First-principles data

crystal; case; functional; remark; result
regular O atom near the interface of amorphous Al2O3 on SnO(001); 3.8 Å into the amorphous Al2O3 from interface 1, total charge +1, reaction: O-H → H on another O, sought towards the channel's middle; HSE06+D3(BJ) + transition-state theory with a kT/h prefactor; "one path at one site in one model; not checked against measurements"; "log10 of the zero-point-corrected reverse rate per second (at 125 °C) -12.2; log10 of the zero-point-corrected reverse rate per second (at 400 °C) -1.7"
CO-precovered Rh(111) (9.9 CO per nm²) with adsorbed (CH3)2NNH2; supercell area of 1.01 nm²; rev-vdW-DF2; -; "shortest bond from adsorbate N to surface Rh 2.12 Å; C-N bond length within the adsorbate 1.48 Å; N-N bond length within the adsorbate 1.48 Å"
monoclinic Ga2O3; substitutional molybdenum on the gallium site, 4-fold O-coordinated Ga site, mean distance 1.84 Å, total magnetic moment 0 μB for q = +3 and 1 μB for q = +2, metastable configuration for q = +2; DD-r²SCAN; such values missed their lab check; "relaxation energy (charge +3, from the geometry of charge +2) 1.30 eV; Huang Rhys factor (charge +3, from the geometry of charge +2) 35; effective phonon energy (charge +3, along the +3/+2 configuration coordinate) 32 meV; relaxation energy (charge +2, from the geometry of charge +3) 1.32 eV; Huang Rhys factor (charge +2, from the geometry of charge +3) 35; effective phonon energy (charge +2, along the +3/+2 configuration coordinate) 33 meV"
bare m-HfO2(-111) surface; "surface Hf atom (bonded to 6 O, and to O of the adsorbate; 1.3 Å below the adsorbate-free surface's top heavy atom) beside intact adsorbed CF3COOH, adsorbed at a surface density of 0.76 × 10¹⁴ per cm²"; HSE06 ΔSCF on r²SCAN+rVV10 geometries; "its lab check passed, but had no case like this; its calibration, in a metal, may not carry over; at best metastable, as a reacted form is lower; a bond of the surface opens; less sure for a transition metal in a compound"; core-level Hf 4f7/2 binding energy (from the vacuum level of the adsorbate-free surface, calibrated to one measured line) 21.71 eV